Calculated properties

SiO2 on Si(001), Si dangling bond (backed by three Si) with added F (charge 0; at the interface; nearest its centre are F at 0.8 Å, Si at 0.8 Å and Si at 2.7 Å) in a stack; PBEsol on HSE06 geometries (remark: atoms' shifts narrowly missed their lab check; one small model of the interface); defect-induced initial-state Si 2p binding-energy shift averaged over 2 atoms 4.1 Å from the defect center: 0.04 eV; defect-induced initial-state Si 2p CLS of a single atom at 4.2 Å from the centre of the defect: 0.01 eV; defect-induced initial-state Si 2p CLS of a single atom at 4.3 Å from the centre of the defect: 0.00 eV
HfSiO4 on (001)-oriented Si, Si dangling bond (backed by three Si) (charge +1; 1.0 Å into the Si from the interface; nearest its centre are Si at 0.0 Å, Si at 2.3 Å and Si at 2.3 Å) in a stack; PBEsol on HSE06 geometries (remark: atoms' shifts narrowly missed their lab check; one small model of the interface); defect-induced initial-state Si 2p CLS of a single atom at 3.5 Å from the centre of the defect: 0.34 eV; defect-induced initial-state Si 2p CLS of a single atom at 3.6 Å from the centre of the defect: 0.32 eV; defect-induced initial-state Si 2p CLS of a single atom at 3.7 Å from the centre of the defect: 0.31 eV; defect-induced Si 2p XPS binding energy shift in the initial-state approximation, averaged over the 2 atoms forming the lower-valued of 2 sets located 4.0 Å from the center of the defect: 0.30 eV; change in Si 2p binding energy on introducing the defect (initial-state model, 2-atom average for the higher-valued of 2 kinds of site 4.0 Å from the defect centre): 0.38 eV; defect-induced initial-state O 1s CLS of a single atom at 4.1 Å from the centre of the defect: 0.36 eV